We ran WC on Au3Pd4Cr in I4/mmm (no spin) and found that its mean density of states in a window of roughly ±0.4 eV centred on EF is 1.158 states/eV per atom.
We ran SG4 on Sc4La4Ge4CN in Cmmm and found that its mean density of states in a window of roughly ±0.4 eV centred on EF is 0.502 states/eV per atom.
When Re2Ti2S7Te in Pm (on the lattice of W2Re2S7Te) is calculated with HSE06+D3(BJ), the mean density of states in a window of roughly ±0.4 eV centred on EF is 0.216 states/eV per atom.
When Cu9Ca2Sr in R-3m (-3% biaxial strain in the (0001) plane) is calculated with WC, the mean density of states in a window of roughly ±0.4 eV centred on EF is 0.436 states/eV per atom.
We ran r²SCAN+SOC on Sc5HfN5 in C2/m (at 3 GPa) and found that its mean density of states in a window of roughly ±0.4 eV centred on EF is 0.274 states/eV per atom.
We ran vdW-DF-C09 on CrRe4Si3 in I4/mcm and found that its mean density of states in a window of roughly ±0.4 eV centred on EF is 0.785 states/eV per atom.
When ordered PtSe1.2Te0.8 in P-3m1 (-0.75% uniaxial strain along [1-100]) is calculated with rVV10, the mean density of states in a window of roughly ±0.4 eV centred on EF is 0.396 states/eV per atom, the E_strained − E_unstrained is 0.427 meV atom⁻¹ and the applied uniaxial stress (σ > 0 for tension) is -0.764 GPa.
When MgTi2O4 in Fd-3m is calculated with r2SCAN, the mean density of states in a window of roughly ±0.4 eV centred on EF is 0.437 states/eV per atom, the spin polarization around the Fermi energy is 77.35 % and the largest on-site spin moment is 0.811 μ_B.
When ordered Cd0.125Hg0.875Te in C2/m is calculated with v2-sregTM, the mean density of states in a window of roughly ±0.4 eV centred on EF is 0.483 states/eV per atom.
When Al3AgNiCo in I4/mmm (I4/mmm order with 100% unlike pairs) is calculated with PBEsol, the mean density of states in a window of roughly ±0.4 eV centred on EF is 0.505 states/eV per atom.
We ran LDA on Sn8PdAgNi4 in C2/m (-2% biaxial strain in the (001) plane) and found that its mean density of states in a window of roughly ±0.4 eV centred on EF is 0.365 states/eV per atom.
We ran LDA on InCuO in P21/m and found that its mean density of states in a window of roughly ±0.4 eV centred on EF is 0.170 states/eV per atom.
We ran r2SCAN on Al4Cu2NiRh in Imm2 and found that its mean density of states in a window of roughly ±0.4 eV centred on EF is 0.303 states/eV per atom and its ΔE relative to the Amm2 configuration is 5.603 meV atom⁻¹.
When Mn2Pd3Al in P4mm (no spin) is calculated with r2SCAN, the mean density of states in a window of roughly ±0.4 eV centred on EF is 1.329 states/eV per atom.
When Au7Ta5 in C2/m is calculated with PBEsol, the mean density of states in a window of roughly ±0.4 eV centred on EF is 0.694 states/eV per atom.
When Ag4Pd3Mn in Immm (no spin) is calculated with PBEsol, the mean density of states in a window of roughly ±0.4 eV centred on EF is 1.180 states/eV per atom and the ΔE vs. FM start is 1889 meV per Mn atom.